Calculated properties

* trigonal CGeSnTa (P3m1, no. 156), at 6 gigapascals: SCAN calculated band gap E_g 0.00 eV
* orthorhombic O3SrTi (Cmcm, no. 63), at the lattice parameters of SrHfO3: GGA-PBE compression modulus 88 GPa; vs observed: unstrained O3SrTi (Pm-3m): bulk modulus = 179 GPa
* tetragonal Al2GaInN4 (P-42m, no. 111): DFT-LDA CBM effective mass 0.22 m_e
* trigonal BIn2OZr4 (P-3m1, no. 164), at 8 gigapascals: GGA-PBEsol volumetric strain -5.829 %